Computed values

Formula & System & Method & Remark & Result \\
\hline
an extra Be atom in amorphous W2C & relaxed from the largest voids, mean over sites & r2SCAN & this method missed its lab check; a learned potential made the glass; the glass settled further at some sites; single hops understate the barrier to diffusion & migration barrier of the lowest-energy single hop, relative to its starting site 1.48 eV; insertion energy at the transition state of the easiest hop, with respect to bulk Be 1.19 eV \\
Y_i in amorphous Ti35Al15N50 & inserted into the largest voids, then relaxed, average over sites & r2SCAN & this method missed its lab check; a learned potential made the glass; the glass settled further at some sites; other atoms move most in some hops; single hops understate the barrier to diffusion & migration barrier of the lowest-energy single hop, relative to its starting site 1.94 eV; insertion energy at the transition state of the easiest hop, with respect to bulk Y 0.74 eV \\
P_i in amorphous W4N & inserted into the largest voids, then relaxed, average over sites & PBEsol on r²SCAN geometries & the same calculation in r2SCAN missed its lab check; a learned potential made the glass; some hops don't start from their lowest state; single hops understate the barrier to diffusion & migration barrier of the lowest-energy single hop, relative to its starting site 1.55 eV; insertion energy at the transition state of the easiest hop, with respect to bulk P 0.59 eV \\
Pt_i in amorphous W39Si23N38 & inserted into the largest voids, then relaxed, average over sites & r2SCAN & this method missed its lab check; a learned potential made the glass; single hops understate the barrier to diffusion & migration barrier of the lowest-energy single hop, relative to its starting site 1.65 eV; insertion energy at the transition state of the easiest hop, with respect to bulk Pt 1.81 eV \\
Ag_i in amorphous ZrB2 & inserted into the largest voids, then relaxed, average over sites & RPBE on r²SCAN geometries & the same calculation in r2SCAN missed its lab check; a learned potential made the glass; single hops understate the barrier to diffusion & migration barrier of the lowest-energy single hop, relative to its starting site 2.66 eV; insertion energy at the transition state of the easiest hop, with respect to bulk Ag 3.93 eV \\
La_i in amorphous TiSi & inserted into the largest voids, then relaxed, average over sites & RPBE on r²SCAN geometries & the same calculation in r2SCAN missed its lab check; a learned potential made the glass; some hops end in hardly any well; single hops understate the barrier to diffusion & migration barrier of the lowest-energy single hop, relative to its starting site 2.10 eV; insertion energy at the transition state of the easiest hop, with respect to bulk La 2.92 eV \\
an extra In atom in amorphous Ta4N & relaxed from the largest voids, mean over sites & r2SCAN & this method missed its lab check; a learned potential made the glass; single hops understate the barrier to diffusion & migration barrier of the lowest-energy single hop, relative to its starting site 2.11 eV; insertion energy at the transition state of the easiest hop, with respect to bulk In 2.71 eV \\
Ga_i in amorphous W50Si20N30 & inserted into the largest voids, then relaxed, average over sites & PBEsol on r²SCAN geometries & the same calculation in r2SCAN missed its lab check; a learned potential made the glass; the glass settled further at some sites; some hops don't start from their lowest state; single hops understate the barrier to diffusion & migration barrier of the lowest-energy single hop, relative to its starting site 1.78 eV; insertion energy at the transition state of the easiest hop, with respect to bulk Ga 2.18 eV \\
Zr_i in amorphous W39Si23N38 & inserted into the largest voids, then relaxed, average over sites & RPBE on r²SCAN geometries & the same calculation in r2SCAN missed its lab check; a learned potential made the glass; the glass settled further at some sites; single hops understate the barrier to diffusion & migration barrier of the lowest-energy single hop, relative to its starting site 1.79 eV; insertion energy at the transition state of the easiest hop, with respect to bulk Zr 0.09 eV \\
an extra Nb atom in amorphous MoN & relaxed from the largest voids, mean over sites & PBEsol on r²SCAN geometries & the same calculation in r2SCAN missed its lab check; a learned potential made the glass; single hops understate the barrier to diffusion & migration barrier of the lowest-energy single hop, relative to its starting site 1.45 eV; insertion energy at the transition state of the easiest hop, with respect to bulk Nb 0.38 eV \\
Si_i in amorphous Ru80P20 & inserted into the largest voids, then relaxed, average over sites & r2SCAN & this method missed its lab check; a learned potential made the glass; some hops end in hardly any well; other atoms move most in some hops; single hops understate the barrier to diffusion & migration barrier of the lowest-energy single hop, relative to its starting site 0.83 eV \\
Ag_i in amorphous Ru50Ti50 & inserted into the largest voids, then relaxed, average over sites & PBEsol on r²SCAN geometries & the same calculation in r2SCAN missed its lab check; a learned potential made the glass; a lower path may be missing; the glass settled further at some sites; other atoms move most in some hops; single hops understate the barrier to diffusion & migration barrier of the lowest-energy single hop, relative to its starting site 1.26 eV \\
an extra Zn atom in amorphous Ru80P20 & relaxed from the largest voids, mean over sites & PBEsol on r²SCAN geometries & the same calculation in r2SCAN missed its lab check; a learned potential made the glass; some hops end in hardly any well; single hops understate the barrier to diffusion & migration barrier of the lowest-energy single hop, relative to its starting site 1.37 eV \\